With r2SCAN+rVV10, we obtain for CdCl2-type NiCl2 (biaxial ε∥ = +2%, (0001) plane) a highest spin magnetic moment among all atomic sites of 1.573 μ_B, an energy relative to the unstrained structure of 5.487 meV atom⁻¹ and a mean in-plane stress σ∥ (positive = tensile) of 2.462 GPa. Experimentally, unstrained NiCl2 (CdCl2 type, R-3m) has an ordered moment of 2.11 μB (for Ni). With PBE+U, we obtain for the lithium manganese fluoride Li2MnF6 (#163) (uniaxial [0001] strain of +4.5%) a highest spin magnetic moment among all atomic sites of 2.960 μ_B.